| Crystal | Symmetry | Theory | ΔH<sub>f</sub> [eV atom⁻¹] |
|---|---|---|---|
| Hf<sub>6</sub>ScGaN | F-43m | PET-OMat-S (machine-learned potential) | -0.46 |